Formula; Symmetry; System; Theory; Remark; Conduction-band effective mass [m0]; experiment
LaTa3O9; C2/m, No. 12; -; PBEsol; doubtful; 0.46; -
YGa3Al2N6; P3m1; -; LDA; -; 0.25; -
ScBPAs; R3m, No. 160; -; BLYP; -; 0.56; -
Sn4SSe7; C2; on the lattice of Ge4SSe7; r²SCAN; -; 0.21; -
ordered Ge0.25Si0.75; Pmm2, No. 25; 1 GPa; GFN1-xTB (tight binding); doubtful: the gap is so narrow that the bands may be inverted; 0.33; -
BaNiF4; Cmc2_1, No. 36; -; LAK; doubtful; 1.92; -
ordered GaP0.5As0.5; Pmn2_1, No. 31; +2% biaxial strain in (001), no Poisson relaxation; LDA+SOC; -; 0.04; -
ordered BeI1.25Br0.75; P1, No. 1; -; r²SCAN+rVV10; -; 0.84; -
YSc2Al3N6; Cm, No. 8; -; PBE; -; 0.34; -
ordered Hf0.5Zr0.25Ti0.25O2; P2/m, No. 10; uniaxial [001] strain of +1.5%; r²SCAN; doubtful; 1.64; -
ScPb2TaO6; P4/mmm, No. 123; P4/mmm starting geometry; PBEsol; doubtful; 0.44; -
27R-SiC; -; ε_biax = -1% in the (0001) plane; GFN1-xTB (tight binding); -; 0.56; unstrained SiC (alpha, wurtzite, P63mc): electron mass 0.6 m_e (300 K)
Pb2ZnO3; C2/m, No. 12; cell parameters taken from Sn2ZnO3; PBEsol; -; 0.35; -
GeZnSSe; P-6m2, No. 187; -; rev-vdW-DF2; -; 0.18; -
Bi2TaSbO8; Cm, No. 8; +1.5% biaxial strain in (010), no Poisson relaxation; PBEsol; -; 1.03; -
cubic BaTiO3; Pm-3m, No. 221; uniaxial [110] strain of -2.4%; PBEsol; doubtful: the result may have an error that comes from the set-up or the analysis; 0.56; BaTiO3 (P4mm): electron mass 6.5 m_e (n-type)
BeS2; Cccm, No. 66; ε_biax = +3% in the (001) plane; PBE+D3; -; 0.32; -
MgCd4Se2Te3; I-4m2; +1.5% uniaxial strain along [110]; LDA; -; 0.06; -
Sc2Ge2Se5; P-3m1, No. 164; -; rev-vdW-DF2; -; 0.24; -
InAlP2; P-4m2; -; RPBE; -; 0.14; -
ordered Sn0.5Ge0.5Se; Pmc2_1, No. 26; uniaxial [100] strain of +1%; rev-vdW-DF2; doubtful: the k-points may have missed a band edge, or a crossing of bands; 0.22; -
ordered Cd0.25Zn0.75S0.5Se0.5; P3m1, No. 156; -; PBE; -; 0.11; -
antifluorite K2PtCl6; Fm-3m, No. 225; -; PBE; -; 0.75; -
In2ScBN4; Cm, No. 8; -; LDA; -; 0.19; -